Simulation summary

Within r2SCAN+rVV10, the reaction La-O-H* + Zr(NMe2)4 → La-O-Zr(NMe2)3* + HNMe2 (next cycle's ligand exchange; following O-H* + LaCp3 → O-La(C5H5)2* + CpH and then O-La(C5H5)2* + H2O → O-La(C5H5)(OH)* + CpH and then O-La(C5H5)(OH)* + H2O → O-La(OH)2* + CpH; the grafted La is bonded to two O and two OH of the surface) on α-cristobalite SiO2(101) with 4.9 single silanols per nm² (1.63 nm² cell) (remark: this method missed its lab check on barriers; a barrierless path may exist; a lower path may exist; other bonds change too; the starting surface has a lower form) is found to have an activation energy E_a measured from the adsorbed state of 0.93 eV.